Calculated properties

| compound | space group | case | method | remark | surface energy per unit area [J/m2] | measured |
|---|---|---|---|---|---|---|
| Ga4SnSb3 | I-42m | (2 1 1) surface plane | r2SCAN meta-GGA | - | 0.62 | - |
| FeCrO3 | R3c | (0001) surface | r2SCAN+U | may be polar | 1.72 | - |
| PbBi8Sb4As3 | R3m | (02-21) surface plane | r2SCAN+rVV10 | - | 0.46 | - |
| BaLa2S4 | I-42d | (1 1 0) surface plane | r2SCAN meta-GGA | - | 0.71 | - |
| BaZn2As2 | Pnma | (0 1 2) surface plane | r2SCAN+rVV10 | - | 0.85 | - |
| NaLuO2 | R-3m | (10-17) surface | r2SCAN meta-GGA | - | 0.98 | - |
| Ca5MgZn8O2N8 | P63mc | (10-12) surface plane | r2SCAN meta-GGA | may be polar | 1.63 | - |
| LaNdAl2O6 | R32 | (02-21) surface | r2SCAN meta-GGA | - | 1.63 | - |
| CdZn2Ge3As2P4 | I-42d | (1 0 1) surface plane | r2SCAN meta-GGA | may be polar | 0.84 | - |
| Cu2InAlSeS3 | P1 | (1 -1 0) surface plane | r2SCAN+rVV10 | - | 0.67 | - |
| spinel ZnCo2S4 | - | (1 0 0) surface plane, spin-restricted | r2SCAN meta-GGA | - | 0.96 | - |
| Mg3PbO | Pm-3m | (2 1 1) surface plane | r2SCAN+rVV10 | - | 0.82 | - |
| Na2PdP2 | Cmcm | (1 1 0) surface plane | r2SCAN+rVV10 | - | 0.39 | - |
| V2Mn5Co2Al3 | I-4m2 | (1 1 2) surface plane | r2SCAN meta-GGA | - | 2.25 | - |
| SiO2 | Cc | (1 1 2) surface plane | DFT (PBEsol) | may be polar | 1.67 | SiO2 (phase not stated): mean surface energy 0.307 J/m² (silica) |
| ottemannite Sn2S3 | Pnma | (1 0 1) surface plane | r2SCAN+rVV10 | - | 0.29 | - |
| monazite-type SrCrO4 | - | (1 1 0) surface plane, spin-restricted | r2SCAN meta-GGA | - | 0.36 | - |
| ZnIn2As2I2 | Pmn21 | (0 1 0) surface plane | r2SCAN+rVV10 | - | 0.11 | - |
| Be2Ge3O8 | Pmn21 | (0 0 1) surface plane | r2SCAN meta-GGA | - | 1.16 | - |
| In5As3Se3 | Pmm2 | (100) surface | r2SCAN+rVV10 | - | 0.60 | - |
| Be2ClF7 | Ama2 | (001) surface | r2SCAN+rVV10 | - | 0.46 | - |
| Cs2CdGeTe4 | C2 | (0 0 1) surface plane | r2SCAN+rVV10 | - | 0.15 | - |
| AgZn3 | P-6m2 | (10-12) surface plane | r2SCAN meta-GGA | - | 0.97 | - |
| Sr7Ag3 | P63mc | (10-10) surface plane | r2SCAN meta-GGA | - | 0.43 | - |